The Mn_Zr defect in m-zirconium dioxide (in its lowest form at each charge) was studied in DD-r2SCAN (remark: the supercell may bias an open shell's anisotropy; not checked against measurements), where its strain derivative of the defect formation energy, dE_f/dε, for biaxial tension in the (001) plane, q = -2, EF at the VBM equals -111 meV/% and its slope of defect formation energy vs. tensile strain, uniaxial stress along [100], charge -2, Fermi level at the valence band edge equals -98 meV/%.
Co at a Σ = 13 (510)[001] symmetric tilt GB in face-centred cubic Cu (one solute atom per 0.98 nm²) was studied in r2SCAN meta-GGA (remark: only its sign was checked against measurements), where its effect of solute on work of separation, per solute atom, Rice-Wang (positive = cohesion-enhancing, negative = embrittling), without solute rearrangement to other surface sites equals 0.23 eV and its change in work of separation per unit area (solute left in its as-cleaved position) equals 0.04 J/m².
the gas-phase reaction Co(CO)2(NO)(py) → Co(CO)2(NO) + pyridine (py: pyridine) was studied in r2SCAN-D4//PBE0-D3(BJ) (remark: this method missed its lab check; the program warned about an electronic state), where its bond dissociation enthalpy, ΔH_298 equals 129.2 kJ/mol.
The reaction Si-H + H2 → Si-H + H2 of one molecule with one Si-H bond in hydrogenated amorphous silicon carbide (SiC:H) with 42% H (modelled as Si40C44H60) (at one 1.48 Å bond picked as typical, with the attacked Si bonded to H at 1.48, C at 1.85, C at 1.87 and C at 1.89 Å, and the leaving H to 1 Si) was studied in r2SCAN+rVV10 (remark: barely checked against measurements; the glass is a bond-switching model; other bonds change too; probably about 0.2 eV too low, to judge by coupled cluster on molecules), where its reaction barrier measured from the free molecule and the empty glass equals 2.70 eV and its reaction barrier measured from the molecule's most stable state beside the bond equals 2.80 eV.
Within r2SCAN+rVV10, the etch step XeF2(g) → F (on 1 W) + XeF (on 3 W) (XeF2 breaking its Xe-F bond) on clean W(110) slab (1.13 nm² cell) (remark: not checked against measurements; no saddle was found) is found to have an activation energy referenced to the starting configuration of the path of 0.00 eV.
Within HSE06-D3(BJ)//r2SCAN+rVV10 with a ωB97M-V cluster correction, the etch step (*Ge)SiCl3 + *Ge-Cl → *Ge-*Ge + SiCl4(g), where the two that stay were already bonded before the step (SiCl4 leaving, with a neighbour's Cl; once the site has reacted with 2 HCl) on Si0.5Ge0.5(100)-(2×1), with one Cl on each dimer atom (at the Si that starts bonded to Cl at 2.03, Cl at 2.03, Cl at 2.04 and Ge at 2.43 Å, whose 2.43 Å bond breaks, 1.22 nm² cell) (remark: r2SCAN+rVV10 missed its lab check on desorption; includes the strain of a crowded layer; may include the relief of strain in an etched pit; one random arrangement of the alloy) is found to have a ΔE_rxn (to separated products) of 0.86 eV.
substitutional Sn at the Al site 4.2 Å below the Al/Ni-terminated NiAl(110) surface was studied in BEEF-vdW on rescaled rev-vdW-DF2 geometries (remark: the same calculation in rev-vdW-DF2 missed its lab check on pure metals), where its E_sub (Sn replacing Al, solid α-Sn and solid Al references) equals 1.68 eV.
Co substituting for Al at the (101)[010] symmetric tilt grain boundary in θ-CuAl2 (4.34 solute atoms per nm²) was studied in r2SCAN + Landauer transport (remark: this method missed its lab check on pure metals' clean boundaries; a lower structure of the clean boundary exists; what a magnetic solute adds depends strongly on the functional; the functionals differ on the solute's moment; may not be converged), where its spin-up areal resistance equals 1.54 fΩ m² and its AR_↓ equals 2.36 fΩ m².
The C_W defect in 2H-tungsten diselenide was studied in r2SCAN+rVV10 (remark: the spin is unsure), where its number of unpaired electrons per defect of charge +1 equals 1, its number of unpaired electrons per defect of charge -1 equals 1, its number of unpaired electrons per defect of charge -2 equals 0.0, its local magnetic moment on the C atom in charge state +1, within its PAW sphere equals 0.01 μ_B and its local magnetic moment on the C atom in charge state -1, within its PAW sphere equals 0.01 μ_B.
the gas-phase reaction cyclo[C(CH2CH3)(SiCl3)CHCHCHCH] → cyclo[C(CHCH3)CHCHCHCH] + SiHCl3 was studied in CCSD(T)//PBE0-D3(BJ) (remark: the same calculation in ωB97M-V missed its lab check on main-group barriers), where its activation enthalpy at 298 K (one step) equals 317.3 kJ/mol.
Me2NNH2 adsorbed on hydroxylated α-Al2O3(0001), with 15.3 bridging OH per nm² (coverage 0.73 per nm², intact) was studied in HSE06-D3//r2SCAN+rVV10 (remark: not checked against measurements), where its energy of adsorption, negative when adsorption is favorable equals -0.89 eV.
Within rev-vdW-DF2, AlMe2Cl adsorbed on bare WC(0001), ending in W (coverage 1.14 per nm², intact) (remark: at best metastable, as a reacted form is lower in r2SCAN+rVV10) is found to have a shortest adsorbate–surface Al–W distance of 2.72 Å.
CN* dissociation to C* and N* on the Si/Ti termination of Ti5Si3(0001) was studied in harmonic transition-state theory on RPBE//rev-vdW-DF2 (remark: the program warned about an electronic state), where its decadic logarithm of the forward rate coefficient in s⁻¹ at 200 °C equals -3.5, its decadic logarithm of the forward rate coefficient in s⁻¹ at 300 °C equals -0.6 and its decadic logarithm of the forward rate coefficient in s⁻¹ at 400 °C equals 1.4.
Within LAK, Mg replacing Hf in the TiN(001) / a-HfO2 / TiN(001) stack with 5.2 O atoms per nm² in excess (3.1 Å from the electrode's outer plane at interface 1, in the amorphous HfO2, at a site bonded to 1 N + 7 O, 8.6×10¹³ per cm²) (remark: one site in one model; includes a wider rearrangement of the stack; not checked against measurements) is found to have a formation energy at the electrode's Fermi level (against hcp Mg and hcp Hf) of 2.63 eV.
an O-O dimer formed by self-trapped holes (peroxide, defect charge +2) in an amorphous oxide with cation ratio In:Ga:Zn = 1:3:6 was studied in HSE06 (relaxed in HSE06) (remark: a learned potential made the glass; not checked against measurements, and a related check on crystals missed), where its standard deviation over sites at the top of the valence band of the effective correlation energy U equals 0.40 eV.
The reaction Si-O + NH3 → Si-NH2 + H-O of one molecule with one Si-O bond in organosilicate glass (SiCOH) with two methyl groups to three Si (modelled as Si27C18O45H54) (at one 1.63 Å bond picked as typical, with the attacked Si bonded to 3 O and 1 C, and the leaving O to 2 Si at an angle of 148° to the bond) was studied in rev-vdW-DF2 on r2SCAN+rVV10 geometries (remark: the same calculation in r2SCAN+rVV10 missed its lab check on reaction energies; the glass is a bond-switching model), where its reaction energy ΔE referenced to the isolated molecule and the bare glass, negative if favorable equals 0.66 eV.
Within r2SCAN meta-GGA, F-43m 3C-SiC with 1.56% B occupancy of the C site (7.6×10²⁰ cm⁻³) (periodic array of neutral dopants, at the undoped r2SCAN lattice, no spin-orbit coupling) (remark: not checked against measurements; its carriers are neither clearly free nor bound; the valence band edge is ill-defined) is found to have a calculated mean height above the valence band edge of the minority-spin impurity band in the forbidden gap of 0.19 eV, a calculated minority-spin in-gap impurity band minimum (energy above the VBM) of 0.00 eV, a calculated E_top − E_VBM of the minority-spin in-gap impurity band of 0.32 eV, an occupation of the minority-spin impurity band in the band gap of 55 %, a percentage boron character of the dopant-induced in-gap band in the minority spin channel of 17 % and a projection of the spin-down (minority) in-gap impurity band onto the atoms adjacent to B of 17 %.
The etch step (*O)SiF3 + COF2(g) → *OCOF + SiF4(g) (COF2 breaking the last Si-O back bond; once the site has reacted with 2 HF) on OH-functionalized amorphous SiO2 at 4.1 OH/nm² (at the Si that starts bonded to F at 1.56, F at 1.57, F at 1.57 and O at 1.60 Å, whose 1.60 Å bond breaks, 1.45 nm² cell) was studied in HSE06-D3(BJ)//r2SCAN+rVV10 (remark: r2SCAN+rVV10 missed its lab check on barriers; one patch of a glass that a learned potential made; one site of one small amorphous model; the surface is metastable, as it has a lower form), where its E(TS) − E(adsorbed reactants) equals 1.92 eV, its saddle-point energy relative to the separated-reactant asymptote equals 1.52 eV, its E(TS) − E(adsorbed products) equals 1.95 eV and its largest forward energy span between any two states of the reaction profile, including desorption equals 1.92 eV.
Within harmonic transition-state theory on r2SCAN+rVV10//rev-vdW-DF2, the reaction MoCpN* → Mo(Cp)* + N* on Mo(110) (remark: the same calculation in rev-vdW-DF2 missed its lab check on barriers) is found to have a decadic logarithm of the forward rate coefficient in s⁻¹ at 200 °C of 2.4, a decadic logarithm of the forward rate coefficient in s⁻¹ at 300 °C of 4.3, a decadic logarithm of the forward rate coefficient in s⁻¹ at 400 °C of 5.6 and a log10 of the reverse rate constant in s⁻¹ at 300 °C, per site at unit coverages of 7.2.
the gas-phase reaction Sc(Me-amd)Cp2 → Sc(CH3NC(CH2)NCH3)Cp + CpH (Me-amd: N,N'-dimethylacetamidinate) was studied in optB88-vdW//PBE0-D3(BJ) (remark: the same calculation in ωB97M-V missed its lab check on main-group barriers; the saddle lies below the separated products), where its activation enthalpy at 298 K (one step) equals 193.8 kJ/mol.
The C_i-C_i associate in cubic diamond (carbon) (in its lowest form at each charge) was studied in HSE06 hybrid DFT, where its ΔE^f (q = +1, EF = Ev, hydrostatic, ΔV/V0 = -1.5%) equals 829 meV, its ΔE^f (q = +1, EF = Ev, hydrostatic, ΔV/V0 = +1.5%) equals -807 meV, its formation energy at -1% strain under [110] uniaxial stress relative to the unstrained crystal, charge state +1, energetically most favourable orientation, Fermi level at the valence band maximum equals 165 meV and its formation energy at +1% strain under [110] uniaxial stress relative to the unstrained crystal, charge state +1, energetically most favourable orientation, Fermi level at the valence band maximum equals -783 meV.
Within r2SCAN-D4//ωB97X-D3(BJ), the dissociation of an isolated CrI3 molecule into CrI2 and I⁻ upon capture of a free electron (remark: not checked against measurements) is found to have a 0 K thermochemical threshold energy of -1.10 eV.
Within PW6B95-D3(BJ)//ωB97X-D3(BJ), the gas-phase oxygen transfer Pt(CH3)2(cod) + N2O → PtO(CH3)2(cod) + N2 (cod: 1,5-cyclooctadiene) (remark: the same calculation in ωB97M-V missed its lab check on transition metals' reaction enthalpies; a species has a lower, rearranged form) is found to have a H(products) − H(reactants) at 298 K of 63.8 kJ/mol.
hydroxylated bixbyite In2O3(111), with 3.4 bridging OH per nm², after replacing 2.3 OH per nm² by Cl (1.78 nm² cell) was studied in HSE06//r2SCAN+rVV10, where its vacuum potential energy step change from the unmodified surface, relative to the deep-slab potential equals 1.34 eV.
Within LAK on r2SCAN geometries, an In atom (neighbours O at 2.00, 2.07, 2.11, 2.23 and 2.24 Å; nearest metal In at 3.18 Å; 3.2 Å from the defect) at interstitial H (charge 0; as H on metal; nearest metals Zn at 1.7 Å, Zn at 1.8 Å, Zn at 2.8 Å, Zn at 2.9 Å and In at 2.9 Å) in a-In-Zn-O (cation ratio In:Zn = 1:3) (remark: a learned potential made the glass; the structure isn't a minimum in HSE06; this form is never the stable one in HSE06) is found to have a s-channel spin population in the atom's projector augmented-wave sphere of -0.001 electrons, a p component of the local spin magnetization in the PAW sphere of -0.002 electrons and a d-orbital spin population in the atom's PAW sphere of 0.000 electrons.
A Zn atom (bonded to 4 O; 2.38 Å from the defect) at interstitial H (charge +1; as a hydroxyl; nearest metals Zn at 2.4 Å, Zn at 2.4 Å, In at 2.5 Å, Zn at 2.8 Å and In at 2.9 Å) in amorphous indium gallium zinc oxide with an atomic ratio of In:Ga:Zn = 5:1:6 was studied in HSE06 on r2SCAN geometries (remark: such values missed their lab check; a learned potential made the glass), where its nuclear quadrupole coupling constant C_Q of ⁶⁷Zn equals -15.9 MHz.
Within HSE06-D3(BJ)//r2SCAN+rVV10, the reaction [C4H9S]* + HfCp2Me2 → Me* + [C4H9S]Hf(C5H5)2Me (HfCp2Me2 = bis(cyclopentadienyl)dimethylhafnium) at a full inhibitor layer of butanethiol (bound by BuSH + OH* → C4H9S* + H2O; 3.3 per nm²) on a-HfO2 with an OH site density of 6.7 sites/nm² (1.19 nm² cell) (remark: not checked against measurements; an unconfirmed saddle; one patch of a glass that a learned potential made) is found to have a ΔE‡ relative to the separated reactants of 0.45 eV and an ETS − EIS, with the adsorbed state as initial state (IS) of 1.20 eV.
the gas-phase dissociation MeN=CH2⁺ → H2CN⁺ (rearranged) + CH3 (parent molecule: N-methylmethanimine) was studied in ωB97M-V//ωB97X-D3(BJ) (remark: not checked against measurements), where its E_diss at 0 K equals 1.48 eV.
A Zn atom (bonded to 4 O; 3.15 Å from the defect) at interstitial H (charge -1; as H on metal; nearest metals In at 1.9 Å, In at 1.9 Å, In at 3.1 Å, Zn at 3.1 Å and Zn at 3.2 Å) in a-In-Zn-O (cation ratio In:Zn = 1:2) was studied in HSE06 on r2SCAN geometries (remark: such values missed their lab check; a learned potential made the glass; usually not the lowest form at this charge), where its nuclear quadrupole coupling constant C_Q of ⁶⁷Zn equals 17.1 MHz.
Within RPBE//r2SCAN+rVV10, the etch step (*Si)2(*SiH)SiH + HCl(g) → (*Si)2SiHCl + *SiH2 (HCl breaking the Si-Si dimer bond; doped with P; P in place of a subsurface Si, two bonds from the site) on Si(100)-(2×1), with one H on each dimer atom (1.18 nm² cell) (remark: r2SCAN+rVV10 missed its lab check on barriers; a state is metallic, and so sensitive to the k-mesh; for very heavy doping, and the dopant's effect is uncertain by about 0.1 eV) is found to have an E(TS) − E(adsorbed reactants) of 1.32 eV, a saddle-point energy relative to the separated-reactant asymptote of 1.41 eV, a ΔE‡_rev of 1.65 eV and an effective barrier (largest energy rise from an earlier to a later state along the pathway) of 1.41 eV.
an isolated pair of neutral Ru and Hg atoms (lowest electronic state found, spin-unrestricted) was studied in scalar-relativistic r2SCAN, where its number of unpaired electrons (nα − nβ) at r = 0.9 Å equals 2, its number of unpaired electrons (nα − nβ) at r = 1 Å equals 2, its number of unpaired electrons (nα − nβ) at r = 1.1 Å equals 2, its number of unpaired electrons (nα − nβ) at r = 1.2 Å equals 2, its number of unpaired electrons (nα − nβ) at r = 1.4 Å equals 2 and its number of unpaired electrons (nα − nβ) at r = 1.5 Å equals 2.
Within scalar-relativistic CCSD(T), an isolated pair of neutral As and In atoms (lowest electronic state found, classical scattering by the repulsive part of the potential, by centre-of-mass energy) (remark: not checked against measurements) is found to have a diffusion cross-section Q⁽¹⁾ at E = 100 eV of 4.54 Å² and a diffusion cross-section Q⁽¹⁾ at E = 300 eV of 2.94 Å².